Relaxed structures from a DFT study of Ta on Si's site at the Si core of the basal 90° Shockley partial in SiC (P63mc)

They can include metastable forms and reference structures, such as a clean host or a free molecule. Learned potentials proposed many of the starting structures, and made any amorphous part.

The defect in the dipole's cell (C448Si447Ta, charge +1), relaxed in r2SCAN:
896
Lattice="19.5304 -20.1947 -1.4829 17.7455 20.1947 1.5496 0 0 12.3107" pbc="T T T"
C 7.013 -2.979 -0.084
Si 5.336 -2.253 -0.104
C 19.106 -17.969 -0.036
Si 20.905 -17.345 -0.036
C 20.985 -15.45 -0.012
C 15.689 -15.426 -0.015
Si 17.464 -14.802 -0.009
Si 22.777 -14.826 -0.005
C 17.499 -12.909 0.013
C 22.815 -12.92 0.022
Si 15.736 -12.277 0.014
Si 21.041 -12.287 0.02
Si 26.389 -12.315 0.045
C 10.428 -10.417 0.024
C 15.735 -10.398 0.033
C 21.052 -10.39 0.04
Si 13.961 -9.78 0.033
Si 19.27 -9.761 0.041
Si 24.619 -9.749 0.05
C 8.648 -7.952 0.006
Si 10.419 -7.357 0.038
C 31.825 -5.322 0.03
Si 6.936 -4.852 -0.033
Si 28.189 -4.584 0.034
C 33.756 -2.814 -0.004
C 28.177 -2.604 -0.011
Si 31.998 -2.152 -0.016
C 26.4 -10.394 0.051
C 13.939 -7.902 0.052
C 19.248 -7.864 0.061
C 24.616 -7.829 0.065
C 29.979 -7.829 0.054
Si 15.693 -7.26 0.061
Si 21.018 -7.232 0.067
Si 26.401 -7.184 0.068
C 10.411 -5.509 0.062
C 15.641 -5.376 0.086
C 20.962 -5.339 0.089
C 26.387 -5.256 0.083
Si 12.137 -4.82 0.085
Si 17.386 -4.728 0.092
Si 22.726 -4.692 0.1
C 12.082 -2.935 0.133
C 17.27 -2.835 0.117
C 22.593 -2.797 0.138
Si 15.473 -2.219 0.126
Si 20.767 -2.184 0.127
C 20.562 -0.301 0.144
Si 18.755 0.326 0.132
Si 10.319 -2.408 0.156
Si 26.228 -2.061 0.171
C 15.249 -0.334 0.154
Si 13.421 0.279 0.199
Si 24.032 0.379 0.202
C 25.834 -0.213 0.309
C 9.895 -0.574 0.452
C 8.309 -0.558 1.101
C 29.625 -0.197 1.302
C 4.441 -2.875 1.447
Si 7.891 -2.391 1.442
Si 2.719 -2.213 1.449
C 2.935 -0.317 1.41
Si 4.762 0.293 1.364
Si 31.42 0.386 1.425
C 4.94 2.185 1.429
Si 6.779 2.768 1.438
Si 18.249 -17.332 1.505
C 23.658 -15.47 1.53
C 18.329 -15.441 1.526
Si 14.834 -14.777 1.528
Si 20.111 -14.812 1.531
C 14.856 -12.896 1.549
Si 7.767 -7.35 1.538
C 7.78 -5.495 1.521
C 31.008 -2.761 1.526
Si 34.685 -2.186 1.526
Si 29.221 -2.053 1.499
C 34.887 -0.292 1.488
Si 36.691 0.334 1.499
C 31.587 2.273 1.498
Si 33.364 2.882 1.511
Si 28.166 3.022 1.527
C 6.82 4.678 1.494
C 28.178 4.867 1.541
Si 29.948 5.45 1.539
Si 10.433 10.434 1.545
C 15.804 12.309 1.529
C 21.101 12.284 1.533
Si 17.589 12.931 1.527
Si 22.873 12.888 1.535
Si 12.25 12.969 1.529
C 17.65 14.824 1.505
C 22.91 14.764 1.511
Si 14.113 15.482 1.504
Si 19.441 15.452 1.5
C 19.561 17.349 1.468
Si 17.82 17.996 1.469
C 20.151 -12.912 1.555
C 25.488 -12.944 1.577
Si 13.091 -12.273 1.551
Si 18.383 -12.283 1.556
Si 23.713 -12.295 1.567
C 13.087 -10.408 1.568
C 18.387 -10.394 1.575
C 23.725 -10.387 1.583
Si 11.312 -9.807 1.566
Si 16.612 -9.766 1.576
Si 21.941 -9.755 1.583
Si 27.293 -9.75 1.594
C 11.301 -7.947 1.577
C 16.586 -7.876 1.597
C 21.927 -7.849 1.602
C 27.299 -7.818 1.601
Si 13.052 -7.299 1.593
Si 18.348 -7.244 1.603
Si 23.705 -7.21 1.608
Si 29.085 -7.175 1.589
C 13.017 -5.426 1.62
C 18.29 -5.356 1.626
C 23.663 -5.307 1.627
C 29.098 -5.237 1.575
Si 9.542 -4.918 1.602
Si 14.748 -4.753 1.63
Si 20.045 -4.714 1.633
Si 30.934 -4.663 1.562
Si 25.444 -4.648 1.635
C 10.508 2.085 1.648
C 21.243 2.232 1.647
C 26.428 2.392 1.641
Si 12.3 2.769 1.648
Si 17.693 2.839 1.642
Si 22.979 2.882 1.649
C 12.235 4.672 1.604
C 17.611 4.727 1.612
C 22.917 4.763 1.612
Si 8.626 5.287 1.561
Si 14.018 5.331 1.604
Si 19.374 5.368 1.609
Si 24.66 5.435 1.599
C 8.636 7.22 1.555
C 13.991 7.239 1.579
C 19.338 7.259 1.584
C 24.641 7.302 1.579
C 29.953 7.318 1.559
Si 12.204 7.862 1.57
Si 17.557 7.88 1.579
Si 22.867 7.897 1.58
Si 28.179 7.921 1.563
C 12.209 9.777 1.55
C 17.551 9.771 1.557
C 22.856 9.767 1.563
Si 15.778 10.406 1.551
Si 21.089 10.398 1.556
Si 26.397 10.38 1.566
C 9.557 -3.087 1.666
C 14.647 -2.86 1.662
C 19.921 -2.821 1.661
C 25.346 -2.745 1.681
Si 12.863 -2.261 1.682
Si 18.112 -2.201 1.659
Si 23.472 -2.152 1.674
C 17.91 -0.316 1.672
C 23.211 -0.276 1.723
Si 16.096 0.31 1.684
Si 21.406 0.342 1.685
C 15.932 2.202 1.651
C 12.573 -0.378 1.764
Si 10.702 0.185 1.892
Si 26.623 0.552 1.893
Si 7.493 0.207 2.747
Si 28.837 0.549 2.806
C 5.622 -0.359 2.874
C 19.106 -17.969 3.041
Si 20.905 -17.345 3.041
Si 6.936 -4.852 3.045
C 7.013 -2.979 2.994
Si 5.336 -2.253 2.974
C 32.242 -0.264 2.977
Si 2.079 0.322 2.957
Si 34.044 0.349 3.021
C 7.685 2.106 2.967
C 2.243 2.214 2.981
C 34.208 2.239 3.047
C 29.009 2.393 3.043
Si 4.058 2.827 2.975
Si 30.77 2.943 3.045
Si 5.931 5.333 3.034
C 14.984 14.839 3.045
C 20.293 14.807 3.044
Si 22.074 15.422 3.041
Si 16.788 15.464 3.04
C 16.906 17.362 3.015
C 20.985 -15.45 3.066
C 15.689 -15.426 3.063
Si 17.464 -14.802 3.068
Si 22.777 -14.827 3.073
C 17.499 -12.909 3.09
C 22.815 -12.92 3.1
Si 15.736 -12.277 3.092
Si 21.041 -12.287 3.098
Si 26.389 -12.316 3.123
C 10.428 -10.417 3.102
C 15.735 -10.398 3.111
C 21.052 -10.39 3.118
C 26.399 -10.395 3.129
Si 13.961 -9.78 3.111
Si 19.271 -9.761 3.119
Si 24.619 -9.749 3.127
C 8.648 -7.952 3.083
C 13.939 -7.902 3.13
C 19.249 -7.863 3.139
C 24.616 -7.828 3.142
C 29.977 -7.826 3.128
Si 10.419 -7.357 3.116
Si 15.693 -7.26 3.139
Si 21.019 -7.232 3.144
Si 26.4 -7.181 3.143
C 10.411 -5.509 3.139
C 31.819 -5.319 3.103
Si 28.184 -4.578 3.112
C 33.745 -2.812 3.068
C 28.173 -2.602 3.075
Si 31.979 -2.151 3.052
Si 9.543 2.692 3.139
C 9.527 4.627 3.118
C 14.932 4.71 3.149
C 25.543 4.832 3.138
C 30.812 4.815 3.072
Si 11.319 5.296 3.133
Si 16.705 5.354 3.145
Si 22.026 5.385 3.147
Si 27.299 5.467 3.092
C 11.31 7.22 3.11
C 16.67 7.252 3.121
C 21.994 7.268 3.123
C 27.294 7.325 3.1
Si 9.531 7.863 3.095
Si 14.884 7.872 3.115
Si 20.218 7.885 3.119
Si 25.519 7.914 3.113
C 9.538 9.788 3.083
C 14.884 9.771 3.093
C 20.208 9.768 3.098
C 25.511 9.772 3.106
Si 13.108 10.414 3.087
Si 18.439 10.404 3.092
Si 23.738 10.387 3.099
C 13.132 12.326 3.07
C 18.46 12.299 3.069
C 23.74 12.259 3.079
Si 14.926 12.942 3.065
Si 20.237 12.919 3.068
C 15.64 -5.377 3.164
C 20.965 -5.338 3.166
C 26.386 -5.256 3.158
Si 12.137 -4.82 3.163
Si 17.385 -4.728 3.169
Si 22.731 -4.693 3.174
C 12.082 -2.935 3.211
C 17.268 -2.836 3.194
C 22.613 -2.798 3.205
Si 10.319 -2.408 3.234
Si 15.472 -2.219 3.203
Si 20.78 -2.185 3.199
Si 26.229 -2.07 3.211
C 15.248 -0.334 3.231
C 20.567 -0.303 3.218
Si 18.758 0.325 3.208
C 13.241 2.171 3.199
C 18.599 2.216 3.184
C 23.863 2.262 3.192
Si 15.013 2.819 3.184
Si 20.349 2.855 3.181
Si 25.566 2.975 3.178
C 20.272 4.739 3.152
Si 13.421 0.279 3.276
Si 24.04 0.374 3.275
C 25.837 -0.219 3.382
C 9.895 -0.574 3.53
C 8.309 -0.558 4.178
C 29.624 -0.196 4.379
Si 4.762 0.293 4.441
C 4.441 -2.875 4.525
Si 7.891 -2.391 4.52
Si 2.719 -2.213 4.527
C 2.935 -0.317 4.487
Si 31.419 0.387 4.501
C 4.94 2.185 4.506
Si 6.779 2.768 4.515
C 19.562 17.349 4.546
Si 17.822 17.996 4.546
C 18.013 19.892 4.52
Si 18.249 -17.332 4.583
C 23.658 -15.47 4.608
C 18.329 -15.441 4.604
Si 14.834 -14.778 4.605
Si 20.112 -14.812 4.609
C 14.856 -12.896 4.627
C 20.151 -12.912 4.632
Si 13.091 -12.273 4.629
Si 18.383 -12.283 4.633
Si 23.713 -12.295 4.644
C 13.087 -10.408 4.646
Si 11.312 -9.807 4.644
Si 7.767 -7.35 4.616
C 7.78 -5.495 4.599
Si 30.935 -4.663 4.637
C 31.009 -2.761 4.604
Si 34.685 -2.186 4.598
Si 29.222 -2.052 4.57
C 34.887 -0.292 4.564
Si 36.691 0.334 4.576
C 31.588 2.273 4.575
Si 33.364 2.882 4.588
Si 28.167 3.021 4.604
C 6.82 4.677 4.571
C 28.178 4.866 4.619
Si 8.626 5.286 4.638
Si 29.948 5.45 4.617
C 8.636 7.22 4.632
C 29.953 7.318 4.637
Si 12.204 7.863 4.647
Si 28.179 7.921 4.641
C 12.208 9.777 4.628
C 17.552 9.771 4.634
C 22.857 9.767 4.64
Si 10.432 10.435 4.62
Si 15.779 10.406 4.628
Si 21.089 10.398 4.634
Si 26.397 10.38 4.644
C 15.804 12.308 4.607
C 21.101 12.283 4.611
Si 17.589 12.931 4.604
Si 22.873 12.888 4.613
Si 12.248 12.971 4.604
C 17.651 14.823 4.582
C 22.911 14.764 4.588
Si 14.109 15.483 4.579
Si 19.441 15.452 4.577
C 25.488 -12.944 4.654
C 18.388 -10.394 4.653
C 23.725 -10.388 4.661
Si 16.612 -9.766 4.654
Si 21.941 -9.755 4.661
Si 27.293 -9.75 4.671
C 11.301 -7.947 4.655
C 16.586 -7.876 4.674
C 21.927 -7.849 4.68
C 27.299 -7.818 4.678
Si 13.052 -7.299 4.67
Si 18.348 -7.244 4.68
Si 23.705 -7.211 4.684
Si 29.085 -7.175 4.665
C 13.017 -5.426 4.698
C 18.29 -5.356 4.703
C 23.664 -5.307 4.706
C 29.098 -5.237 4.651
Si 9.542 -4.918 4.68
Si 14.748 -4.753 4.707
Si 20.045 -4.714 4.709
Si 25.444 -4.649 4.703
C 9.557 -3.087 4.744
C 14.647 -2.86 4.74
C 19.921 -2.821 4.731
C 25.349 -2.748 4.737
Si 18.112 -2.201 4.733
Si 23.474 -2.153 4.745
C 17.91 -0.316 4.747
C 10.508 2.085 4.726
C 15.932 2.202 4.728
C 21.243 2.231 4.725
C 26.429 2.39 4.719
Si 12.3 2.769 4.725
Si 17.693 2.839 4.718
Si 22.979 2.881 4.723
C 12.235 4.672 4.682
C 17.611 4.727 4.689
C 22.918 4.762 4.689
Si 14.018 5.331 4.681
Si 19.374 5.368 4.685
Si 24.66 5.433 4.675
C 13.991 7.239 4.656
C 19.338 7.259 4.661
C 24.642 7.301 4.657
Si 17.557 7.88 4.656
Si 22.867 7.897 4.657
Si 12.863 -2.261 4.76
C 12.573 -0.378 4.842
C 23.21 -0.277 4.798
Si 16.097 0.31 4.76
Si 21.406 0.342 4.759
Si 10.702 0.185 4.97
Si 26.622 0.549 4.96
Si 7.493 0.207 5.825
Si 28.838 0.545 5.883
C 5.622 -0.359 5.952
Si 2.078 0.322 6.035
C 7.685 2.106 6.045
C 19.106 -17.969 6.119
Si 20.905 -17.345 6.119
C 20.985 -15.45 6.144
C 15.689 -15.426 6.14
Si 17.464 -14.802 6.146
Si 6.936 -4.852 6.123
C 7.013 -2.979 6.071
C 33.756 -2.814 6.14
Si 5.336 -2.253 6.051
Si 31.998 -2.152 6.12
C 32.245 -0.264 6.052
Si 34.046 0.35 6.097
C 2.243 2.214 6.058
C 34.208 2.239 6.124
C 29.009 2.39 6.121
Si 4.058 2.827 6.053
Si 30.77 2.943 6.122
Si 5.931 5.332 6.111
C 13.132 12.326 6.145
C 18.46 12.299 6.147
Si 14.926 12.942 6.141
Si 20.237 12.919 6.145
C 14.984 14.839 6.119
C 20.293 14.807 6.122
Si 22.074 15.422 6.118
Si 16.788 15.464 6.116
C 16.906 17.362 6.089
Si 22.777 -14.826 6.151
C 17.499 -12.909 6.168
C 22.815 -12.92 6.178
Si 15.736 -12.277 6.169
Si 21.041 -12.287 6.176
Si 26.389 -12.315 6.201
C 10.428 -10.417 6.18
C 15.735 -10.398 6.189
C 21.052 -10.39 6.195
C 26.4 -10.394 6.207
Si 13.961 -9.78 6.189
Si 19.27 -9.761 6.196
Si 24.619 -9.75 6.204
C 8.648 -7.952 6.161
C 13.939 -7.902 6.207
C 19.248 -7.864 6.216
C 24.616 -7.829 6.22
C 29.979 -7.83 6.202
Si 10.419 -7.357 6.193
Si 15.693 -7.26 6.216
Si 21.018 -7.233 6.221
Si 26.401 -7.185 6.219
C 10.411 -5.509 6.217
C 15.641 -5.376 6.241
C 20.963 -5.339 6.243
C 26.387 -5.257 6.232
C 31.825 -5.322 6.175
Si 12.137 -4.82 6.24
Si 17.386 -4.728 6.246
Si 22.727 -4.693 6.247
Si 28.19 -4.583 6.188
C 28.183 -2.605 6.159
Si 9.543 2.692 6.217
C 9.527 4.627 6.196
C 14.933 4.71 6.226
C 20.271 4.74 6.228
C 25.543 4.83 6.216
C 30.811 4.814 6.15
Si 11.319 5.296 6.211
Si 16.706 5.354 6.223
Si 22.024 5.387 6.222
Si 27.299 5.466 6.169
C 11.31 7.22 6.188
C 16.67 7.252 6.198
C 21.994 7.27 6.199
C 27.294 7.324 6.178
Si 9.531 7.863 6.172
Si 14.884 7.872 6.192
Si 20.217 7.886 6.196
Si 25.519 7.914 6.191
C 9.538 9.788 6.16
C 14.884 9.771 6.17
C 20.208 9.768 6.176
C 25.511 9.772 6.184
Si 13.108 10.414 6.163
Si 18.439 10.404 6.17
Si 23.738 10.387 6.176
C 23.74 12.259 6.157
C 12.082 -2.935 6.288
C 17.27 -2.835 6.271
C 22.597 -2.797 6.273
Si 10.319 -2.408 6.312
Si 15.473 -2.219 6.281
Si 20.769 -2.184 6.27
Si 26.235 -2.067 6.251
C 15.249 -0.334 6.308
C 20.562 -0.302 6.292
Si 18.755 0.326 6.283
Si 24.03 0.376 6.348
C 13.241 2.171 6.277
C 18.598 2.217 6.261
C 23.861 2.263 6.271
Si 15.014 2.819 6.261
Si 20.346 2.856 6.256
Si 25.565 2.973 6.253
Si 13.421 0.279 6.354
C 25.829 -0.222 6.453
C 9.895 -0.574 6.607
C 8.309 -0.558 7.256
C 29.631 -0.198 7.459
Si 4.762 0.293 7.519
C 4.441 -2.875 7.602
Si 7.891 -2.391 7.597
Si 2.719 -2.213 7.605
Si 29.286 -2.063 7.631
C 2.935 -0.317 7.565
C 34.887 -0.292 7.641
Si 31.425 0.387 7.579
C 4.939 2.185 7.584
Si 6.779 2.768 7.593
C 6.82 4.678 7.649
C 19.561 17.349 7.623
Si 17.82 17.996 7.623
C 18.012 19.892 7.597
Si 18.25 -17.332 7.66
C 23.658 -15.47 7.686
C 18.329 -15.441 7.681
Si 14.833 -14.779 7.683
Si 20.112 -14.812 7.686
C 14.855 -12.897 7.705
C 20.151 -12.912 7.71
C 25.488 -12.943 7.732
Si 13.091 -12.273 7.706
Si 18.383 -12.284 7.711
Si 23.713 -12.295 7.722
C 13.087 -10.408 7.723
C 18.387 -10.394 7.731
C 23.726 -10.386 7.739
Si 11.312 -9.807 7.721
Si 16.611 -9.766 7.732
Si 21.94 -9.757 7.739
Si 27.293 -9.75 7.75
C 11.301 -7.946 7.732
Si 7.767 -7.35 7.694
Si 13.052 -7.299 7.748
Si 29.092 -7.183 7.739
C 7.78 -5.495 7.676
C 29.113 -5.251 7.719
Si 30.95 -4.668 7.71
C 31.048 -2.768 7.666
Si 34.685 -2.186 7.676
Si 36.691 0.334 7.653
C 31.589 2.273 7.653
Si 33.365 2.882 7.666
Si 28.169 3.019 7.681
C 28.177 4.864 7.698
Si 8.626 5.287 7.716
Si 29.948 5.449 7.694
C 8.636 7.22 7.71
C 13.991 7.239 7.734
C 19.338 7.259 7.739
C 24.641 7.301 7.734
C 29.953 7.317 7.715
Si 12.205 7.862 7.725
Si 17.557 7.88 7.734
Si 22.867 7.897 7.735
Si 28.179 7.921 7.718
C 12.209 9.776 7.705
C 17.551 9.771 7.712
C 22.856 9.767 7.718
Si 10.433 10.433 7.696
Si 15.778 10.406 7.705
Si 21.089 10.398 7.711
Si 26.397 10.38 7.721
C 15.804 12.309 7.684
C 21.101 12.284 7.689
Si 17.589 12.931 7.682
Si 22.873 12.888 7.69
Si 12.25 12.969 7.68
C 17.65 14.824 7.659
C 22.91 14.763 7.666
Si 14.113 15.482 7.653
Si 19.441 15.452 7.655
C 16.586 -7.876 7.752
C 21.926 -7.851 7.758
C 27.3 -7.814 7.756
Si 18.348 -7.244 7.758
Si 23.702 -7.217 7.761
C 13.017 -5.426 7.775
C 18.29 -5.356 7.781
C 23.657 -5.312 7.783
Si 9.542 -4.918 7.757
Si 14.748 -4.753 7.785
Si 20.045 -4.714 7.786
Si 25.432 -4.676 7.766
C 9.557 -3.087 7.822
C 14.647 -2.86 7.817
C 19.923 -2.82 7.81
C 25.28 -2.768 7.751
Si 12.864 -2.261 7.837
Si 18.112 -2.2 7.811
Si 23.425 -2.143 7.815
C 17.911 -0.315 7.825
Si 16.097 0.31 7.838
Si 21.392 0.347 7.833
C 10.508 2.085 7.804
C 15.932 2.202 7.806
C 21.238 2.234 7.801
C 26.429 2.388 7.798
Si 12.3 2.769 7.803
Si 17.693 2.84 7.796
Si 22.972 2.89 7.798
C 12.235 4.672 7.76
C 17.611 4.727 7.767
C 22.915 4.767 7.765
Si 14.018 5.331 7.759
Si 19.374 5.368 7.763
Si 24.659 5.434 7.752
C 12.573 -0.378 7.92
C 23.194 -0.27 7.873
Si 10.702 0.185 8.047
Si 26.612 0.547 8.029
Si 7.493 0.207 8.903
C 5.622 -0.359 9.03
Si 28.846 0.536 8.966
C 7.013 -2.979 9.149
Si 5.336 -2.253 9.129
C 32.248 -0.265 9.131
Si 2.078 0.322 9.113
C 7.685 2.106 9.123
C 2.243 2.214 9.136
Si 4.058 2.827 9.131
C 19.106 -17.969 9.197
Si 20.905 -17.345 9.197
C 20.985 -15.45 9.221
C 15.689 -15.426 9.218
Si 17.464 -14.802 9.224
Si 22.777 -14.827 9.229
C 17.499 -12.909 9.246
Si 15.736 -12.278 9.247
C 8.648 -7.952 9.239
Si 6.936 -4.852 9.2
C 33.756 -2.814 9.223
C 28.361 -2.66 9.216
Si 31.998 -2.153 9.206
Si 34.048 0.349 9.176
C 34.209 2.239 9.202
C 29.005 2.383 9.199
Si 30.77 2.939 9.2
C 30.81 4.811 9.228
Si 5.931 5.333 9.189
Si 27.298 5.466 9.247
Si 9.531 7.864 9.249
C 9.538 9.789 9.237
C 14.884 9.772 9.248
Si 13.108 10.414 9.241
Si 18.439 10.404 9.247
C 13.131 12.326 9.223
C 18.46 12.299 9.225
C 23.74 12.259 9.235
Si 14.926 12.942 9.219
Si 20.237 12.919 9.223
C 14.984 14.839 9.198
C 20.293 14.807 9.199
Si 22.073 15.422 9.196
Si 16.788 15.465 9.194
C 16.906 17.362 9.167
C 22.815 -12.92 9.255
Si 21.041 -12.287 9.253
Si 26.389 -12.316 9.278
C 10.428 -10.417 9.257
C 15.735 -10.398 9.266
C 21.051 -10.39 9.273
C 26.4 -10.394 9.285
Si 13.961 -9.78 9.266
Si 19.27 -9.761 9.274
Si 24.621 -9.748 9.282
C 13.939 -7.902 9.285
C 19.248 -7.864 9.294
C 24.619 -7.823 9.298
C 29.979 -7.829 9.283
Si 10.419 -7.357 9.271
Si 15.693 -7.26 9.294
Si 21.017 -7.233 9.3
Si 26.406 -7.179 9.299
C 10.411 -5.509 9.295
C 15.641 -5.376 9.319
C 20.962 -5.339 9.322
C 31.825 -5.32 9.258
C 26.396 -5.22 9.313
Si 12.137 -4.819 9.318
Si 17.386 -4.728 9.325
Si 22.726 -4.695 9.329
Si 28.245 -4.606 9.265
C 17.27 -2.835 9.349
C 18.597 2.217 9.339
C 23.845 2.281 9.347
Si 9.543 2.692 9.294
Si 15.014 2.819 9.339
Si 20.345 2.857 9.336
Si 25.56 2.974 9.334
C 9.527 4.627 9.274
C 14.933 4.71 9.304
C 20.271 4.74 9.307
C 25.541 4.831 9.292
Si 11.319 5.296 9.288
Si 16.706 5.354 9.301
Si 22.024 5.387 9.302
C 11.31 7.22 9.266
C 16.67 7.252 9.276
C 21.994 7.27 9.278
C 27.293 7.324 9.256
Si 14.884 7.872 9.27
Si 20.217 7.886 9.274
Si 25.518 7.914 9.268
C 20.207 9.768 9.254
C 25.511 9.773 9.262
Si 23.737 10.387 9.254
C 12.082 -2.935 9.366
C 22.602 -2.798 9.36
Si 10.319 -2.408 9.389
Si 15.474 -2.219 9.359
Si 20.767 -2.183 9.354
Ta 26.307 -2.107 9.367
C 15.249 -0.334 9.386
C 20.563 -0.3 9.373
Si 13.421 0.279 9.432
Si 18.754 0.326 9.363
Si 23.981 0.407 9.429
C 13.241 2.171 9.355
C 25.765 -0.149 9.544
C 9.895 -0.574 9.685
C 8.309 -0.558 10.334
C 29.638 -0.201 10.539
C 2.934 -0.317 10.643
Si 4.762 0.293 10.597
Si 18.249 -17.332 10.738
C 4.441 -2.875 10.68
Si 7.891 -2.391 10.675
Si 2.719 -2.213 10.682
Si 29.287 -2.061 10.74
C 34.887 -0.292 10.721
Si 36.691 0.334 10.732
Si 31.43 0.386 10.658
C 4.939 2.185 10.661
C 31.589 2.272 10.731
Si 6.779 2.768 10.671
Si 33.366 2.882 10.744
C 6.82 4.678 10.727
C 17.65 14.824 10.737
C 22.91 14.764 10.744
Si 14.114 15.482 10.734
Si 19.441 15.452 10.733
C 19.561 17.349 10.701
Si 17.82 17.996 10.701
C 18.012 19.892 10.675
C 23.658 -15.47 10.763
C 18.329 -15.441 10.759
Si 14.834 -14.778 10.761
Si 20.112 -14.812 10.764
C 14.856 -12.896 10.782
C 20.151 -12.912 10.788
C 25.488 -12.943 10.81
Si 13.091 -12.273 10.784
Si 18.382 -12.284 10.789
Si 23.713 -12.295 10.8
C 13.087 -10.408 10.801
C 18.387 -10.394 10.808
C 23.726 -10.386 10.816
Si 11.312 -9.807 10.799
Si 16.611 -9.766 10.809
Si 21.941 -9.756 10.816
Si 27.293 -9.749 10.827
C 11.301 -7.946 10.81
C 16.586 -7.876 10.83
C 21.926 -7.85 10.835
C 27.3 -7.814 10.834
Si 7.767 -7.35 10.771
Si 13.052 -7.299 10.826
Si 18.348 -7.244 10.836
Si 23.703 -7.215 10.841
Si 29.092 -7.182 10.825
C 7.78 -5.495 10.754
C 29.113 -5.249 10.816
Si 9.542 -4.918 10.835
Si 30.95 -4.668 10.799
C 31.048 -2.768 10.773
Si 34.685 -2.186 10.758
Si 28.168 3.022 10.759
C 12.235 4.673 10.837
C 17.611 4.727 10.845
C 22.915 4.767 10.847
C 28.177 4.866 10.774
Si 8.626 5.287 10.794
Si 14.018 5.331 10.837
Si 19.374 5.368 10.842
Si 24.659 5.435 10.831
Si 29.948 5.45 10.772
C 8.636 7.221 10.788
C 13.991 7.239 10.812
C 19.338 7.259 10.817
C 24.641 7.302 10.811
C 29.953 7.317 10.792
Si 12.205 7.862 10.802
Si 17.557 7.881 10.812
Si 22.867 7.897 10.813
Si 28.179 7.921 10.796
C 12.209 9.777 10.783
C 17.551 9.771 10.79
C 22.856 9.767 10.796
Si 10.434 10.434 10.776
Si 15.778 10.407 10.783
Si 21.089 10.398 10.789
Si 26.397 10.38 10.799
C 15.803 12.309 10.762
C 21.101 12.284 10.767
Si 17.588 12.931 10.76
Si 22.873 12.888 10.768
Si 12.251 12.969 10.76
C 13.017 -5.426 10.853
C 18.29 -5.356 10.859
C 23.657 -5.311 10.861
Si 14.748 -4.753 10.863
Si 20.045 -4.714 10.866
Si 25.431 -4.671 10.883
C 9.557 -3.087 10.899
C 14.648 -2.86 10.895
C 19.922 -2.82 10.891
Si 12.864 -2.261 10.915
Si 18.112 -2.2 10.89
Si 23.424 -2.143 10.917
C 17.911 -0.315 10.904
Si 16.096 0.31 10.916
Si 21.392 0.347 10.921
C 10.508 2.085 10.881
C 15.932 2.203 10.884
C 21.238 2.234 10.882
C 26.427 2.399 10.876
Si 12.3 2.769 10.881
Si 17.693 2.84 10.874
Si 22.971 2.89 10.884
C 25.274 -2.766 10.984
C 12.573 -0.378 10.997
C 23.195 -0.271 10.961
Si 10.702 0.185 11.125
Si 26.622 0.565 11.141
Si 7.493 0.207 11.98
Si 28.848 0.545 12.038
C 5.622 -0.359 12.107
C 32.248 -0.264 12.212
Si 2.078 0.322 12.19
C 7.685 2.106 12.2
C 2.243 2.214 12.214
Si 4.058 2.827 12.209
C 16.906 17.362 12.247
Si 34.047 0.35 12.255
C 34.209 2.239 12.281
C 29.007 2.389 12.275
Si 30.77 2.942 12.278
C 30.811 4.813 12.305
Si 5.931 5.333 12.267
Si 27.299 5.468 12.325
C 11.31 7.22 12.343
C 27.294 7.325 12.333
Si 9.531 7.864 12.327
Si 14.884 7.872 12.348
Si 25.518 7.914 12.346
C 9.538 9.789 12.316
C 14.884 9.772 12.326
C 20.207 9.768 12.331
C 25.511 9.773 12.339
Si 13.108 10.414 12.319
Si 18.439 10.404 12.325
Si 23.738 10.387 12.332
C 13.131 12.327 12.302
C 18.46 12.299 12.302
C 23.74 12.259 12.312
Si 14.926 12.942 12.298
Si 20.237 12.919 12.301
C 14.984 14.839 12.278
C 20.293 14.807 12.277
Si 22.074 15.423 12.274
Si 16.788 15.465 12.273
C 13.241 2.171 12.433
C 18.598 2.217 12.418
C 23.861 2.265 12.424
Si 9.543 2.692 12.372
Si 15.014 2.819 12.417
Si 20.346 2.856 12.416
Si 25.562 2.979 12.415
C 9.527 4.627 12.351
C 14.933 4.71 12.382
C 20.271 4.74 12.386
C 25.542 4.834 12.371
Si 11.319 5.296 12.366
Si 16.706 5.354 12.379
Si 22.024 5.387 12.381
C 16.67 7.252 12.354
C 21.994 7.27 12.356
Si 20.217 7.886 12.353
C 18.012 19.892 13.753
